Simulation summary

According to r2SCAN+rVV10, SiF4 on the (101) face of low-cristobalite SiO2 bearing 4.9 single silanol groups per nm² (molecular adsorbate, areal density 0.61 nm⁻²) has a minimum nonbonded Si(ads)···O(surf) distance of 3.00 Å and a maximum adsorption-induced Si–F bond length change of 0.004 Å. At the r2SCAN+rVV10 level, SiMe3(OMe) adsorbed on bare α-MoO3(010) (coverage 0.77 per nm², intact) (remark: at best metastable, as a reacted form is lower in r2SCAN+rVV10) shows a minimum nonbonded Si(ads)···O(surf) distance of 3.36 Å.